* isolated neutral As–Tl atom pair, lowest electronic state found, the interaction energy over the bare nuclei's repulsion: scalar-relativistic r2SCAN (remark: not checked against measurements) V(r)/[Z₁Z₂e²/(4πε₀r)] at a separation of 0.35 Å 0.0836, V(r)/[Z₁Z₂e²/(4πε₀r)] at a separation of 0.4 Å 0.0660, V(r)/[Z₁Z₂e²/(4πε₀r)] at a separation of 0.45 Å 0.0525, V(r)/[Z₁Z₂e²/(4πε₀r)] at a separation of 0.5 Å 0.0416, V(r)/[Z₁Z₂e²/(4πε₀r)] at a separation of 0.6 Å 0.0265, V(r)/[Z₁Z₂e²/(4πε₀r)] at a separation of 0.7 Å 0.0177
* an isolated pair of neutral Sr and Y atoms, lowest electronic state found, the interaction energy over the bare nuclei's repulsion: scalar-relativistic r2SCAN (remark: not checked against measurements) V(r)/[Z₁Z₂e²/(4πε₀r)] at a separation of 0.3 Å 0.131, V(r)/[Z₁Z₂e²/(4πε₀r)] at a separation of 0.35 Å 0.102, V(r)/[Z₁Z₂e²/(4πε₀r)] at a separation of 0.4 Å 0.0815, V(r)/[Z₁Z₂e²/(4πε₀r)] at a separation of 0.45 Å 0.0671, V(r)/[Z₁Z₂e²/(4πε₀r)] at a separation of 0.5 Å 0.0537, V(r)/[Z₁Z₂e²/(4πε₀r)] at a separation of 0.6 Å 0.0349
* isolated neutral C–Mo atom pair, lowest electronic state found, the interaction energy over the bare nuclei's repulsion: scalar-relativistic r2SCAN (remark: not checked against measurements) V(r)/[Z₁Z₂e²/(4πε₀r)] at a separation of 0.4 Å 0.110, V(r)/[Z₁Z₂e²/(4πε₀r)] at a separation of 0.45 Å 0.0898, V(r)/[Z₁Z₂e²/(4πε₀r)] at a separation of 0.5 Å 0.0740, V(r)/[Z₁Z₂e²/(4πε₀r)] at a separation of 0.6 Å 0.0512, V(r)/[Z₁Z₂e²/(4πε₀r)] at a separation of 0.7 Å 0.0348, V(r)/[Z₁Z₂e²/(4πε₀r)] at a separation of 0.8 Å 0.0230
* isolated neutral C–Ir atom pair, lowest electronic state found, the interaction energy over the bare nuclei's repulsion: scalar-relativistic r2SCAN (remark: not checked against measurements) V(r)/[Z₁Z₂e²/(4πε₀r)] at a separation of 0.5 Å 0.0530, V(r)/[Z₁Z₂e²/(4πε₀r)] at a separation of 0.6 Å 0.0353, V(r)/[Z₁Z₂e²/(4πε₀r)] at a separation of 0.7 Å 0.0232